Computed values

Formula & System & Method & Remark & Result \\
\hline
bare W(110) & reaction Si2Cl6 → Si(SiCl3)Cl2* + Cl* at a full inhibitor layer of butanethiol (bound by BuSH → C4H9S* + ½ H2; 6.1 per nm²), less one molecule per cell,, 1.48 nm² cell & optB88-vdW//r2SCAN+rVV10 & not checked against measurements; other bonds change too; the reference layer relaxed to a lower form & reaction energy (from the separated reactants to the adsorbed products) -0.21 eV \\
Cu(111) (clean surface) & reaction Ru(PhEt)(Et-chd) → Ru(Et-chd)* + PhEt* (Ru(PhEt)(Et-chd) = (1-ethyl-1,4-cyclohexadiene)(ethylbenzene)ruthenium) at a full inhibitor layer of acetylacetone (enol) (bound by Hacac → C5H7O2* + ½ H2; 2.7 per nm²), less one molecule per cell,, 1.48 nm² surface unit cell & rev-vdW-DF2//r2SCAN+rVV10 & not checked against measurements; the inhibitors move aside, over an unknown barrier & reaction energy (from the separated reactants to the adsorbed products) -0.65 eV \\
a-HfO$_2$ (6.7 OH/nm²) & reaction O-H* + LaCp3 → O-La(C5H5)2* + CpH (LaCp3 = tris(cyclopentadienyl)lanthanum) at a full inhibitor layer of aniline (bound by aniline + OH* → C6H6N* + H2O; 4.2 per nm²), 1.19 nm² surface unit cell & rev-vdW-DF2//r2SCAN+rVV10 & not checked against measurements; a surface atom is drawn up, over an unknown barrier; one patch of a glass that a learned potential made & reaction energy (from the separated reactants to the adsorbed products) 1.12 eV; reaction energy (from the separated reactants to the separated products) 1.54 eV \\
a-SiO$_2$ (4.1 OH/nm²) & reaction O-[C3H9Si]* + Y(MeCp)3 → O-Y(MeCp)2* + [C3H9Si]MeCp (Y(MeCp)3 = tris(methylcyclopentadienyl)yttrium) at a full inhibitor layer of (dimethylamino)trimethylsilane (bound by SiMe3(NMe2) + H* → SiC3H9* + C2H7N; 2.8 per nm²), less one molecule per cell,, 1.45 nm² surface unit cell & r2SCAN+rVV10 & not checked against measurements; one patch of a glass that a learned potential made; the slab has a lower form & reaction energy (from the separated reactants to the adsorbed products) 0.34 eV; reaction energy (from the separated reactants to the separated products) 0.23 eV \\